Calculated properties

When the gas-phase reaction LaCp2(NH2) → LaCp2 + NH2 is calculated with PBE0-D3(BJ), the La-N bond length to the leaving ligand in the reactant is 2.268 Å, the total Wiberg-Mayer bond order to the leaving ligand is 1.07, the compliance-based force constant of the bond that breaks is 185 N/m, the Bader charge of the leaving ligand in the reactant is -0.67 e and the ΔE_elec for dissociation into unrelaxed fragments is 396 kJ/mol.

We ran r2SCAN on r2SCAN+rVV10 geometries on a C atom (in C12H31N4W; bonded to 3 H and C; one of 6 alike) of reacted W(NtBu)2(NMe2)2 (turned into C12H31N4W (with H from the slab, on O)) on amorphous Al2O3 with 7.2 OH per nm² (coverage 0.45 per nm²) (remark: one small patch, and a learned potential made the glass; the surface is metastable, as it has a lower form; other products may be lower) and found that its Bader charge on C in the ground state is -0.03 e, its q_Bader(C) with the core hole (hole charge included) is -1.07 e, its adsorbate Bader electron gain in the core-hole state (overstates charge transfer) is 0.07 and its highest minus lowest initial-state C 1s core-level shift (CLS) among like atoms is 0.32 eV.

When an unsupported 8-cation-layer (011) slab cleaved from ferroelectric o-Hf0.5Zr0.5O2 (Pca21) (polar axis c, Hf and Zr in alternate planes, with 3 HCl taken up on each face per 37 Å² cell) is calculated with LDA on r2SCAN+rVV10 geometries (remark: not checked against measurements), the energy of the uncleaved crystal above the bulk monoclinic phase (space group P21/c) is 43.3 meV per cation.

We ran HSE06+D3(BJ) on an O vacancy with added 2 H near the interface of amorphous HfO2 on monolayer WSe2 (2.0 Å into the amorphous HfO2 from interface 1) (remark: one site in one model; the defect moves or rebonds away from this site; includes a wider rearrangement of the stack; a lower structure may be missing; not checked against measurements) and found that its passivation reaction energy (negative if exothermic) exchanging atoms with H2 molecules (Fermi level at mid-gap of monolayer WSe2) is -0.56 eV.

When a magnesium substitutional (Mg_Ge) in germanium (in its lowest form at each charge) is calculated with DD-r2SCAN, the (-2/-1) thermodynamic transition level above the valence band edge is 0.17 eV, the shift per unit pressure of the (-1/-2) defect level measured from the valence band edge, ET − EV is 7 meV/GPa and the pressure coefficient of the energy separation from the (-1/-2) level up to the CBM is 42 meV/GPa. As measured, Ge (Fd-3m) has a defect level above the valence band of 35.85 meV (for Mg, neutral double acceptor, optical absorption and/or photoconductivity).

We ran HSE06-D3(BJ)//r2SCAN+rVV10 with a CCSD(T) cluster correction on the reaction Si2H5* + H* → SiH2* + SiH4(g) (elimination from an adsorbed fragment; the group's SiH3 leaves with the other site's H) at two neighbouring rebonded atoms at a step's foot (Si-Si2H5 and Si-H) on Si(001)-(2×1):H surface with SB steps of the rebonded type, bare only at the reaction site (4.73 nm² cell) (remark: not checked against measurements) and found that its reaction energy with products at infinite separation is 1.33 eV, its ΔE_rxn (adsorbed products, before desorption) is 1.05 eV and its desorption energy E_des (gaseous product) is 0.28 eV.

When a gallium self-interstitial (Ga_i) in IGZO (space group P2/m, no. 10) (Ga and Zn ordered in rows, charge +2, spin 1/2, about Cs symmetry, nucleus: In with 4 O at 2.07 to 2.12 Å, 2 Ga at 2.47 to 2.92 Å and 2 Zn at 2.89 Å, part of the defect and with the most spin) is calculated with HSE06 (remark: this charge is never the stable one; the isotropic part lacks core polarization), the ¹¹⁵In HFC tensor principal value closest to zero is 3575 MHz, the intermediate-magnitude principal value of the ¹¹⁵In hyperfine tensor is 3576 MHz and the largest-magnitude principal value of the ¹¹⁵In hyperfine tensor is 3821 MHz.

We ran B2GP-PLYP-D3(BJ)//ωB97X-D3(BJ) on e + Si2H3 → SiH + SiH2+ + 2e (dissociative ionization, gas phase) (parent molecule: disilenyl radical) (remark: not checked against measurements) and found that its Eth (thermochemical, 0 K) is 11.36 eV.

We ran rev-vdW-DF2 on single Ga atom on freestanding 1H-TaS2 monolayer with an S divacancy formed by removing the top and bottom S atoms of one column (remark: the same calculation in r2SCAN+rVV10 missed its lab check) and found that its E_bind at the most favourable binding site, free-atom reference, positive when bound is 2.92 eV, its energy at the top of the pass-through barrier, relative to the atom far from the sheet is -1.71 eV, its E_f at the lowest-energy site (μ_Ga = bulk Ga) is -0.26 eV, its E_f of the penetration transition state (μ_Ga = bulk Ga) is 0.95 eV, its most favourable site energy, adatom on the perfect sheet taken as zero is 0.31 eV and its energy relative to an adatom on the pristine sheet at the transition state for passing through is 1.53 eV.

We ran DD-PBE0 on r2SCAN+rVV10 geometries on TiO2:Gd (rutile, 2 Gd_Ti + 1 V_O in 16 f.u.) (lowest arrangement found, stress-free, space group P1) (remark: not checked against measurements; the rutile cell is partly reconstructed; the rutile cell can't hold a distortion that may lower it; 4f levels left out) and found that its computed band gap is 3.57 eV.

We ran PBE0-D3(BJ) on r2SCAN+rVV10 geometries on one CO2 molecule in Si44N62H26 model of a-SiN:H with 20% hydrogen content (at one cell's lowest site, centred 2.61 Å from the nearest atom of the undisturbed glass, closest contact O to H 2.14 Å) (remark: not checked against measurements; the glass is a bond-switching model; for the intact gas, which may also react with the glass) and found that its energy of solution from the gas phase (negative if energetically favourable) is -0.63 eV.

We ran r²SCAN on the vacancy-fluorine pair (V_O–F_O) in monoclinic zirconia (in its lowest form at each charge) (remark: not checked against measurements) and found that its V_rel (q = 0) is 0.2 Å3.

When C6H6 adsorbed on bare W(110) (1.13 nm² cell) is calculated with r2SCAN+rVV10, the adsorption energy for molecular (undissociated) adsorption, negative if favourable is -2.93 eV.

When the reaction Ta(N(CH3)2)3(NH2)* → Ta(N(CH3)2)2(NH2)* + N(CH3)2* on N-terminated ε-TaN(10-11) is calculated with harmonic transition-state theory on r2SCAN+rVV10//rev-vdW-DF2 (remark: the same calculation in rev-vdW-DF2 missed its lab check on barriers), the log10 k_fwd (s⁻¹) at 200 °C is 7.0, the log10 k_fwd (s⁻¹) at 300 °C is 8.2, the log10 k_fwd (s⁻¹) at 400 °C is 9.1 and the log₁₀(k_−1/s⁻¹), reverse step, per site with θ = 1 for each reacting adsorbate, T = 300 °C is 1.3.

We ran r2SCAN+rVV10//rev-vdW-DF2 on the reaction Ru(C6H6)(chd)* → Ru(cyclo[CCHCHCHCHCH])(chd)* + H* on Ru/Si-terminated CsCl-type RuSi(110) (chd: 1,3-cyclohexadiene) (remark: the same calculation in rev-vdW-DF2 missed its lab check; the barrier may be too low, as DFT didn't follow the whole path) and found that its activation energy (Ea) relative to the adsorbed reactant state is 0.49 eV and its transition-state level on the energy profile, with the gas-phase reactant as zero is -0.51 eV.

We ran RPBE//r2SCAN+rVV10 on the reaction CHO2* + H2O → HCOOH + OH* at a full inhibitor layer of HCOOH (bound by HCOOH → CHO2* + ½ H2; 7.6 per nm²) on bare Ru(0001) surface (1.57 nm² cell) (remark: r2SCAN+rVV10 missed its lab check on layers' densities and losses) and found that its activation barrier relative to the adsorbed state is 1.81 eV and its apparent barrier (transition state vs. separated reactants) is 1.93 eV.

When the reaction Si-H + NH3 → Si-NH2 + H2 of one molecule with one Si-H bond in hydrogenated amorphous SiCN with 21 atomic percent hydrogen (simulated as Si46N32C26H28) (at one 1.49 Å bond picked as typical, with the attacked Si bonded to 1 H, 1 N and 2 C, and the leaving H to 1 Si) is calculated with r2SCAN+rVV10 (remark: not checked against measurements; the glass is a bond-switching model; other bonds change too; this glass's gap and easiest reactions may be those of defects), the ΔE(free molecule + empty glass → pre-reaction complex) is 0.20 eV.

When tin at the zinc position (Sn_Zn) in zinc oxide (charge +2, no free-carrier scattering, 1e20 defects/cm³) is calculated with HSE06 (partly with r2SCAN force constants) + T-matrix and Boltzmann transport (remark: the same calculation in r2SCAN missed its lab check on dopants that give free carriers; the change in the bonds probably reaches beyond the atoms calculated), the mean phonon-defect scattering rate τ⁻¹ at 1.5 THz from the mass perturbation VM alone is 0.79 ns⁻¹, the mean phonon-defect scattering rate τ⁻¹ at 2 THz from the mass perturbation VM alone is 3.9 ns⁻¹, the mean phonon-defect scattering rate τ⁻¹ at 3 THz from the mass perturbation VM alone is 29 ns⁻¹ and the mean phonon-defect scattering rate τ⁻¹ at 4 THz from the mass perturbation VM alone is 19 ns⁻¹.

We ran transition-state theory on r2SCAN+rVV10 (no better than guessing on published processes) on the initial uptake of bis(cyclopentadienyl)dihydridomolybdenum after the inhibitor acetylacetone (enol) (100 Pa; a layer with a one-molecule gap in each cell wherever it stays) on pristine Mo(110) compared with an amorphous Si3N4 surface carrying 4.3 NH2 and 4.3 NH groups per nm² (precursor at 10 Pa) (remark: this method missed its lab check on sticking probabilities; first steps on ideal surfaces, not a film's selectivity; one patch of a glass that a learned potential made; the slab has a lower form; this approach missed its lab check on selectivity; uptake on Mo(110) may be too high) and found that its lg of the substrate-to-substrate uptake rate ratio, Mo(110) divided by Si3N4, T = 150 °C is 6.3, its lg of the substrate-to-substrate uptake rate ratio, Mo(110) divided by Si3N4, T = 250 °C is 5.2 and its lg of the substrate-to-substrate uptake rate ratio, Mo(110) divided by Si3N4, T = 350 °C is 4.4.

When an I atom (bonded to 2 Ni and 2 Al of the surface) of reacted TiI4 (split into I3Ti (on Ni) and I (on Al and Ni)) on bare NiAl(110) (coverage 1.08 per nm²) is calculated with r2SCAN ΔSCF on r2SCAN+rVV10 geometries (remark: its lab check passed, but had no case like this; other products may be lower), the binding energy Eb of the iodine 3d5/2 level with respect to the Fermi energy after calibration to one experimental line is 619.92 eV.

When hydrogen interstitial near the interface between monoclinic HfO2(001) and amorphous SiO2 (0.9 Å into the amorphous SiO2 from interface 1, bonded to 1 O at charge +1, bonded to 1 Si at charge -1) is calculated with HISS (remark: one site in one model; the same calculation in HSE06 missed its lab check), the ε(+1/-1) − E_VBM (monoclinic HfO2) is 5.02 eV.

We ran ωB97X-D3(BJ) on the gas-phase reaction Hf(N(CH3)2)3Cp + C6H5OH → Hf(OC6H5)(N(CH3)2)2Cp + HN(CH3)2 (second reactant: a molecular model of a phenolic hydroxyl; surface modeled: an oxidised carbon mask, or a resist) and found that its R_Hf–N (reacting bond in reactant 1) is 2.05 Å, its MBO(Hf–N) for the reacting bond in the first reactant is 1.04, its Hf partial charge in the first reactant (Hirshfeld scheme) is 0.63 e, its H–O bond length (reacting bond, second reactant) is 0.96 Å and its Mayer bond order (MBO) of the reactive H–O bond in the second reactant is 0.96.

When the reaction H* + H* → H2(g) (recombinative desorption) at neighbouring atoms of two dimers in one row (Si-H and Si-H) on otherwise clean Si(001)-(2×1) with one P substituent in the nearest equivalent top site unbonded to the site (2.36 nm² cell) is calculated with rev-vdW-DF2//r2SCAN+rVV10 (remark: not checked against measurements; a bare dimer is flat rather than buckled in some state; includes a rearrangement after desorption), the desorption energy E_des (gaseous product) is -0.37 eV.

We ran HSE06 on tungsten at the hafnium position (W_Hf) in hafnium oxide (space group Pca21, no. 29) and found that its emission linewidth at 300 K for electron capture by the +2 charge state is 0.69 eV.